Simulation summary

Task: estimate the HSE result for NbMoN (space group P4/nmm, no. 129) (biaxially strained by +1% in the (001) plane).
Answer: mean atomic volume 12.4 Å^3/atom